Calculated properties

formula & case & method & remark & C 1s binding energy (referenced to the vacuum level of the adsorbate-free surface, calibrated to one measured line) [eV] \\
\hline
dehydrated a-SiO2 (strained, exposed Si sites, 1.4 free OH nm⁻²) & C atom (bonded to 2 H, C and P) of intact adsorbed BuPO3H2, coverage 0.69 per nm² & HSE06 ΔSCF on r²SCAN+rVV10 geometries & its lab check passed, but had no case like this; one small patch, and a learned potential made the glass; the surface is metastable, as it has a lower form; at best metastable, as a reacted form is lower & 291.97 \\